DFT results

When an excess electron self-trapped as a small polaron in 3R-MoTe₂ (R3m, no. 160) is calculated with r2SCAN+rVV10 (remark: no self-trapped carrier was found), the E_ST is 0.00 eV.

We ran r2SCAN with HSE06 band edges on N on O's site in CaSe2O5 (Pbca) (site 8c at 0.24 0.13 0.77) and found that its zero-phonon line for electron capture in charge state 0 is 3.11 eV, its Franck–Condon relaxation energy on electron trapping by the 0 charge state is 0.99 eV, its avg. phonon energy (e⁻ capture at q = 0) is 57 meV, its lower bound on the Huang–Rhys factor S for electron capture in charge state 0 is 17.4, its classical ΔE_b for nonradiative electron capture at charge 0 is 1.14 eV and its PL peak position for radiative electron capture by the 0 charge state is 2.12 eV.

We ran DD-RSH-CAM on magnesium replacing indium (Mg_In) in orthorhombic TiIn₂O₅ (Pnma, no. 62) (Wyckoff 4c, x = 0.17, y = 0.25, z = 0.74) and found that its (0/1−) charge transition level above the VBM is 1.84 eV and its (0/1−) charge transition level below the CBM is 2.67 eV.

We ran r²SCAN on monoclinic In₂Si₂O₇(0 1 0) surface (C2/m, no. 12) (In-terminated, with 2 O beneath) and found that its outward shift δz of outer In atoms with respect to mid-slab is -0.27 Å.

We ran r2SCAN+rVV10 with HSE06 band edges on phosphorus replacing sulfur (P_S) in orthorhombic AuAsS (Pca2₁, no. 29) and found that its N_unpaired (q = 0) is 1 and its N_unpaired (q = -1) is 0.00.

We ran r2SCAN+rVV10 on tetragonal Cd₂GeSiAs₄(1 1 0) surface (I4̄, no. 82) (As-terminated, with CdSi beneath, from the bulk band edges) and found that its conduction band minimum below the vacuum level is 4.47 eV.

When Ba vacancy in BaSiO3 (R-3m) (site 6c at 0 0 0.21) is calculated with HSE06 (remark: further charges may be stable), the (1+/2−) charge transition level above the VBM is 0.74 eV and the (1+/2−) charge transition level below the CBM is 4.57 eV.

We ran r²SCAN on cubic AlNi₂O₄(1 1 1) surface (Fd3̄m, no. 227) (terminated by half a layer of Ni, with Al beneath) and found that its work function Φ is 4.50 eV.

When the fluorine-titanium pair (Fᵢ–Ti_Hf) in monoclinic HfO₂ is calculated with PBE0 (remark: Ti_Hf–F_i can rearrange into a lower defect; F_i can rearrange into a lower defect), the complex binding energy for Ti_Hf⁰ + Fᵢ¹⁻ -> (Ti_Hf–Fᵢ)¹⁻ (> 0 is attractive) is 0.19 eV, the complex binding energy for Ti_Hf¹⁻ + Fᵢ¹⁻ -> (Ti_Hf–Fᵢ)²⁻ (> 0 is attractive) is -0.01 eV and the complex binding energy for Ti_Hf²⁻ + Fᵢ¹⁻ -> (Ti_Hf–Fᵢ)³⁻ (> 0 is attractive) is -0.14 eV.

We ran r2SCAN+U on orthorhombic V₂SiO₄(0 1 0) surface (Pnma, no. 62) (terminated by half a layer of V, with O beneath, from the bulk band edges) and found that its conduction band minimum below the vacuum level is 1.59 eV.

We ran HSE06 on the bismuth vacancy (V_Bi) in monoclinic Bi₃LaTe₆ (P2₁/m, no. 11) (site multiplicity 2, Wyckoff letter e, coordinates 0.6 0.25 0.15) and found that its (1+/1−) charge transition level above the VBM is 0.27 eV, its (1+/1−) charge transition level below the CBM is 0.86 eV, its (1−/3−) charge transition level above the VBM is 0.50 eV and its (1−/3−) charge transition level below the CBM is 0.63 eV.

We ran r²SCAN on the neutral germanium vacancy (V_Ge) in CrSi2-type NbGe₂ (Ge-rich chemical potentials) and found that its unrelaxed formation energy E_f is 1.94 eV and its total magnetic moment change ΔM is 0.0 Bohr magnetons.